Calculated properties

When thermal ALD of RuAl on Al/Ru-terminated RuAl(110) from Ru(chd)(CO)3, then Al(CH3CH(CH2)CH3)3 (doses: 10 Pa for 2 s then 100 Pa for 10 s, with 5 s purges, chd: 1,3-cyclohexadiene) is calculated with a mean-field microkinetic model on r²SCAN+rVV10//rev-vdW-DF2 (worse than guessing on published processes) (remark: this model missed its lab check; growth from the precursor alone may be false; the model has no sink for the precursor's carbon, so any that stays limits growth; the slab's lower magnetic state isn't used; no growth of RuAl, with solid C favoured; that may be false, as this functional puts deposition too far uphill), the net Al growth per cycle at 300 °C is 0.00 atoms/nm², the net Ru growth per cycle at 300 °C is 0.00 atoms/nm², the net Al growth per cycle at 400 °C is 0.00 atoms/nm² and the net Ru growth per cycle at 400 °C is 0.00 atoms/nm².